Calculated properties

Calculations on Zn at the Σ13 (320)[001] symmetric tilt grain boundary in fcc Cu (substituting on the most open Cu site, one solute atom per 0.69 nm²) with r2SCAN (remark: this method missed its lab check) yield an E_seg vs. substitutional solute in bulk Cu (E_seg < 0: segregation favored) of -0.18 eV.